r2SCAN+rVV10 gives polar orthorhombic (Pca2_1) ZrO2, La on 6.25% of cation sites, Al on 6.25% of cation sites, compensating O vacancies on 3.12% of O sites (zero pressure, single Zr28La2Al2O62 SQS realization, uniform (no nucleation or domain walls) switching through the tetragonal phase) (remark: not checked against measurements; the polar phase is strongly distorted; the reversed state isn't stable) a barrier to reach the tetragonal phase of 0.8 meV per formula unit.
HSE06 on r2SCAN+rVV10 geometries predicts that Hf0.5Zr0.5O2:Er (Pca2₁, 12.5% cation-site substitution, 3.12% of O sites vacant for charge balance) (zero pressure, single Hf14Zr14Er4O62 SQS realization, uniform (no nucleation or domain walls) switching through the tetragonal phase) (remark: not checked against measurements; the reversed state isn't stable) has a barrier to reach the tetragonal phase of 21.6 meV per formula unit.
HSE06 on r2SCAN+rVV10 geometries gives Hf0.5Zr0.5O2:Mn (Pca2₁, 9.38% cation-site substitution, 4.69% of O sites vacant for charge balance) (zero pressure, single Zr15Hf14Mn3O61 SQS realization, uniform (no nucleation or domain walls) switching through the tetragonal phase) (remark: not checked against measurements; the tetragonal structure is distorted; the reversed state isn't stable) a barrier to reach the tetragonal phase of 10.2 meV per formula unit.
HSE06 on r2SCAN+rVV10 geometries predicts that polar orthorhombic (Pca21) Hf0.5Zr0.5O2 with Cd on 9.38% of the cation sites and compensating vacancies on 4.69% of the O sites (stress-free, one quasi-random Zr15Hf14Cd3O61 cell, uniform polarization reversal through the tetragonal structure) (remark: not checked against measurements; the polar phase is strongly distorted; a more distorted form of the stress-free polar phase is lower; the tetragonal structure is distorted; the reversed state isn't stable) has a barrier to reach the tetragonal phase of 8.7 meV per formula unit.